{"compound": "Ni4SiPd3", "space_group": "Pm", "method": "DFT-PBEsol", "average first-shell bond length around the Pd site [Å]": 2.559}